LAK with a full core hole on r²SCAN geometries gives an O atom (neighbours Ga at 1.84 Å (which has 4 O), Zn at 1.94 Å (4 O), In at 2.14 Å (6 O); 3.08 Å from the defect) at an O vacancy (charge +2; the missing O was bonded to 1 Ga and 2 Zn; nearest metals Ga at 2.0 Å, Zn at 2.1 Å, Zn at 2.7 Å, Ga at 3.1 Å and Ga at 3.1 Å) in InGaZnO₄ (amorphous, quench rate = 3 K/ps) (1 eV broadening, energy scale calibrated to ZnO's measured peak) (remark: such values missed their lab check; a learned potential made the glass; the structure isn't a minimum in HSE06; includes a lasting rearrangement of the glass) an onset of the O K-edge absorption (where the cross-section reaches 0.25 Mb) of 531.98 eV, a centroid of the O K-edge absorption (over 528 to 548 eV) of 538.43 eV, a peak energy of the O K-edge absorption (1st of 2 peaks) of 534.5 eV and a peak energy of the O K-edge absorption (2nd of 2 peaks) of 543.2 eV.